Simulation summary

orthorhombic O4TaW (Cmmm) by DFT-LDA -> volume 11.0 Å³ per atom
Cd2AsI (R-3m) by PET-MAD-S 1.6 (machine-learned potential) -> volume 26.9 Å³ per atom